DFT results

- clean Si(100)-p(2×2) buckled-dimer surface after addition of 5.1 HCl per nm², recoil ejection of SiHCl from the surface, recoil: 6.046 eV to whole SiHCl, direction: outward normal, Si-Si bonds to surface: 2, depth of group's Si below highest atom: 1.93 Å, cell: 1.18 nm², temperature: 0 K, one trajectory: r²SCAN molecular dynamics force pulling the SiHCl fragment back toward the surface at 13.68 fs 2.99 eV/Å, force pulling the SiHCl fragment back toward the surface at 26.87 fs 3.56 eV/Å, force pulling the SiHCl fragment back toward the surface at 44.47 fs 3.47 eV/Å, force pulling the SiHCl fragment back toward the surface at 75.27 fs 1.62 eV/Å, force pulling the SiHCl fragment back toward the surface at 138.68 fs 0.06 eV/Å, force pulling the SiHCl fragment back toward the surface at 217.17 fs -0.12 eV/Å